Simulation summary

We ran WC on the Zn₂Hf₃ (101) surface in P4/mmm (d_slab = 9.5 Å) and found that its DOS within ~0.2 eV of E_F is 0.899 states/eV per atom. We ran HISS on the (100) surface of K2CuNbSe4 in Fddd (5.7 Å film) (remark: doubtful: it includes the strain energy of another functional's geometry) and found that its surface formation energy is 0.82 J m-2. We ran hybrid DFT (HSE06) on Cs₂SbOF₅ in I4mm and found that its calculated smallest valence-to-conduction band gap at the same k-point is 5.197 eV. When NiRb₂As₂ in Cmcm is calculated with DFT (PBEsol), the volume per atom is 28.1 A^3/atom. We ran hybrid DFT (HSE06) on ZnAg₂Si₂ in C2/m and found that its DOS within ~0.4 eV of E_F is 0.266 states/eV per atom. We ran DFT (r2SCAN) on antimony on the bismuth site (Sb_Bi) in Sr₂ZnNBi in P2₁/m (sublattice concentration 1/6) and found that its lattice constant a is 7.172 angstrom, its unit cell dimension b is 4.240 angstrom, its length of lattice vector c is 8.942 angstrom, its average distance from the dopant site to its 2 nearest neighbors is 2.617 angstrom and its per-atom volume change ΔV/V_0 is -0.552 %. When the Zr₅Te₄ (101) surface in I4/m (d_slab = 7.2 Å) is calculated with hybrid DFT (HSE06), the vacuum work function is 3.65 eV. We ran hybrid DFT (HSE06) on lithium on the germanium site (Li_Ge) (site 2 of 3) in SnGeSe₂ in P3m1 (sublattice concentration 1/9) and found that its calculated largest gap near E_F is 0.380 eV and its calculated HOMO-LUMO gap is 0.000 eV. When Au₄Ni₃La₂ in Fmmm is calculated with MS-PBEl (remark: doubtful: it includes the strain energy of another functional's geometry), the E_f is -0.52 eV/atom. When gallium on the titanium site (Ga_Ti) in TiSnO₃ in P-1 (sublattice concentration 1/6) is calculated with DFT-LDA (remark: doubtful: it includes the strain energy of another functional's geometry), the substitutional energy is 4.88 eV. We ran MACE-MPA-0 (machine-learned potential) on platinum on the silver site (Pt_Ag) (13-fold site) in Cu₂Ag in C2/m (sublattice concentration 1/12) and found that its substitutional energy is -0.44 eV. We ran hybrid DFT (HSE06) on the Al₂Mo₃C (001) surface in P4₁32 (d_slab = 6.8 Å) and found that its DOS within ~0.2 eV of E_F is 0.455 states/eV per atom. We ran N12-SX on the SrBaSi (110) surface in F-43m (d_slab = 10.9 Å) and found that its calculated smallest valence-to-conduction band gap at the same k-point is 0.699 eV. When Zr3Ti3CoS2 in P-62m is calculated with BLYP (remark: doubtful: it includes the strain energy of another functional's geometry), the E_f is -0.75 eV/atom. We ran DFT (PBEsol) on SnMgK₂Te₄ in I-42m and found that its electron effective mass m* is 0.32 m_e. We ran PET-OMat-S (machine-learned potential) on Zn₄Mg₃Se₇ in R3m and found that its bulk modulus K is 50 GPa. We ran DFT (r2SCAN) on the ZnMgSr₂ (11-20) surface in R3m (d_slab = 4.7 Å) and found that its DOS within ~0.2 eV of E_F is 1.015 states/eV per atom. We ran optB88-vdW on zinc on the gallium site (Zn_Ga) (site 1 of 3) in Ga₄InPt₃Ca₂ in C222 (sublattice concentration 1/12) and found that its DOS within ~0.4 eV of E_F is 0.446 states/eV per atom. We ran DFT (PBEsol) on a neutral gold vacancy (V_Au) in In₄AuIrSr₂ in Amm2 (32-atom simulation cell) and found that its DOS within ~0.4 eV of E_F is 0.496 states/eV per atom. When a neutral zinc vacancy (V_Zn) (site 2 of 3) in Zn₄PtBa in Pmma (24-atom simulation cell) is calculated with hybrid DFT (HSE06), the DOS within ~0.4 eV of E_F is 0.402 states/eV per atom. When a neutral lead vacancy (V_Pb) (site 2 of 4) in Sn₂Pb₄Se₅Te in P3m1 (36-atom cell, chemical potentials of the pure elements) is calculated with DFT-LDA (remark: doubtful: it includes the strain energy of another functional's geometry), the formation enthalpy is 1.84 eV. When cadmium on the gallium site (Cd_Ga) in chalcopyrite copper gallium ditelluride in I-42d (sublattice concentration 1/10) is calculated with DFT-LDA, the calculated HOMO-LUMO gap is 0.000 eV. When copper on the titanium site (Cu_Ti) in ilmenite magnesium titanium trioxide (25% Cu substitution) is calculated with hybrid DFT (HSE06), the cell spin magnetic moment is 1 μB. We ran hybrid DFT (HSE06) on PbZrCa₂O₆ in R3 and found that its bulk modulus K is 144 GPa.